We ran MACE-MPA-0 (machine-learned potential) on Zn3CdO8 (#148) and found that its S-wave velocity of the polycrystalline material is 2.825 km s⁻¹ and its θ_D from elastic constants is 426.6 K. When Mg14MnGa (#187) is calculated with HSE, the maximum local spin moment is 4.633 μB. When a neutral O vacancy (5-fold site) in Sr2ScRuO6 (C2/m) (30-atom cell) is calculated with B3LYP (remark: not the ground state), the calculated HOMO-LUMO energy gap ΔE_HL is 0.000 eV, the total magnetization of the cell is 9 μB and the maximum local spin moment is 2.168 μB. We ran r²SCAN on a (100) film of Ca2Pd2Bi (about 8 Å thick, orientation given in the ordered crystal's axes, with magnesium in place of the outermost calcium) and found that its WF is 3.58 eV. When KFeFCl2 (#123) is calculated with r²SCAN, the maximum local spin moment is 3.436 μB. When a neutral selenium-site vacancy (next to 2 Bi, 3 In and 1 La) in LaIn2BiSe4 (#10) (32 atoms per supercell, pure elements as reference) is calculated with PET-OMat-S (machine-learned potential), the E_form is 2.09 eV. We ran LAK on Y3ZrO (Pm-3m) and found that its D(E) averaged from about 0.4 eV below to about 0.4 eV above E_F is 1.170 states/eV per atom. We ran GGA-PBEsol on Ag substituting for Hg in Na2HgSnSe4 (I-4) (1 in 4) and found that its energy of substitution is 0.75 eV. When a sheet of CrSCl (Pmmn) (2 layers) is calculated with r²SCAN, the magnetic moment is 1.00 μ_B/atom. We ran HISS on the Fr2MgF4(100) surface (#139) (10.5 Å thick film) and found that its VBM depth below vacuum is 7.84 eV. We ran GGA-PBEsol on I substituting for Te (site 3 of 4) in Cd2ZnSeTe2 (P3m1) (1 in 16) and found that its energy of substitution is 0.45 eV. When InAlS2 (#140) is calculated with PET-MAD-S 1.6 (machine-learned potential), the B_0 is 39 GPa. We ran WC on a neutral Ta-on-Nb antisite (site 2 of 4) in Ta3Nb5P8 (Amm2) (32-atom cell, from the pure elements) (remark: doubtful: it includes the strain energy of another functional's geometry) and found that its E_form is 0.14 eV. We ran r²SCAN on Rb4Li4SeSTe2 (#107) and found that its heat of formation is -1.30 eV atom⁻¹. We ran BEEF-vdW on SrIrSi (P4/nmm) and found that its D(E) averaged from about 0.4 eV below to about 0.4 eV above E_F is 0.494 states/eV per atom. We ran OFR2 on neutral antisite silicon on the aluminum sublattice in La3PdAl3Si2 (#157) (cell size N_atoms = 27) and found that its D(E) averaged from about 0.4 eV below to about 0.4 eV above E_F is 0.447 states/eV per atom.